First-principles data

hexagonal MgTe in P6_3mc, (10-10)-oriented surface, 7.9 Å slab / PBE+D3 / electron affinity: 3.78 eV